Simulation summary

crystal & symmetry & case & functional & nearest O–Al separation [angstrom] \\
\hline
copper dialuminide & I4/mcm & Si_Cu-O_i pair, θ structure, 96-site cell, d = 3.82 Å, 1 host atom neighbouring both, O with 4 Al neighbours & r2SCAN & 1.91 \\